Computed values

amorphous InGaZnO4, In atom (bonded to 6 O at 2.14 to 2.38 Å), defect-free, quenched sample 6 | LAK on r2SCAN geometries (remark: such values missed their lab check, which had only other elements; a learned potential made the glass) | ¹¹⁵In NMR quadrupolar coupling parameter C_Q: -202 MHz